compound; space group; system; functional; remark; result
Co5PdNi6; Cmmm; neutral cobalt vacancy (VCo) (site 2 of 3), periodic cell with 36 atoms; BEEF-vdW; -; "density of states N(E) averaged over approximately EF ± 0.4 eV 1.157 states/eV per atom; spin polarisation near the Fermi level -71.78 %; net spin magnetization integrated over the cell 37.36 Bohr magnetons; maximum spin magnetic moment on a single atom 1.844 Bohr magnetons"
Ga24Al8AsN27P4; P3m1; -; HSE06; -; density of states N(E) averaged over approximately EF ± 0.4 eV 0.029 states/eV per atom
Ti3NbN; R-3m; vanadium substituting for niobium, 1 out of 7; r2SCAN; -; density of states N(E) averaged over approximately EF ± 0.4 eV 0.630 states/eV per atom
TiTa2Nb6; C2/m; -; HISS; -; density of states N(E) averaged over approximately EF ± 0.4 eV 1.081 states/eV per atom
PtSi2; Fm-3m; aluminum substituting for platinum (AlPt), 1 out of 16; OFR2; -; density of states N(E) averaged over approximately EF ± 0.4 eV 0.288 states/eV per atom
Ta3Pd2; I4/mmm; -; LDA; -; density of states N(E) averaged over approximately EF ± 0.4 eV 0.735 states/eV per atom
Li3SrNb4O12; Im-3; phosphorus substituting for oxygen (PO), 1 out of 24; r²SCAN+D3(BJ)-ATM; -; density of states N(E) averaged over approximately EF ± 0.4 eV 0.104 states/eV per atom
Co5Ni4Ag3; Cm; -; BEEF-vdW; -; "density of states N(E) averaged over approximately EF ± 0.4 eV 1.098 states/eV per atom; spin polarisation near the Fermi level -70.14 %; maximum spin magnetic moment on a single atom 1.708 Bohr magnetons"
Rb2NaHgF6; Fm-3m; -; TASK; doubtful: the average over energy may be far from the value at the Fermi level itself, and can even change the other way; density of states N(E) averaged over approximately EF ± 0.4 eV 0.525 states/eV per atom
VPd12; Im-3; -; PBEsol; -; density of states N(E) averaged over approximately EF ± 0.4 eV 1.242 states/eV per atom
Sn2GeSi3C2; Pmm2; -; WC; -; density of states N(E) averaged over approximately EF ± 0.4 eV 0.271 states/eV per atom
PdW15; R-3m; near configuration; HISS; -; density of states N(E) averaged over approximately EF ± 0.4 eV 0.337 states/eV per atom
NiCo2Se4; I4_1/amd; antimony substituting for selenium (SbSe), 1 out of 16; r²SCAN+rVV10+SOC; -; density of states N(E) averaged over approximately EF ± 0.4 eV 0.550 states/eV per atom
Ti3Nb3Ge4; C2; Sb substituting for Ge (site 2 of 3), 1 in 12; PBEsol; -; density of states N(E) averaged over approximately EF ± 0.4 eV 0.470 states/eV per atom
V2Pd3Au3; Fmmm; -; r2SCAN; -; "density of states N(E) averaged over approximately EF ± 0.4 eV 0.607 states/eV per atom; spin polarisation near the Fermi level 81.62 %; maximum spin magnetic moment on a single atom 2.417 Bohr magnetons"
Mg3NbFe8; Cm; platinum substituting for iron (PtFe) (site 3 of 4), 1 out of 24; HSE06; -; "density of states N(E) averaged over approximately EF ± 0.4 eV 0.435 states/eV per atom; spin polarisation near the Fermi level -17.14 %; net spin magnetization integrated over the cell 58.63 Bohr magnetons; maximum spin magnetic moment on a single atom 3.151 Bohr magnetons"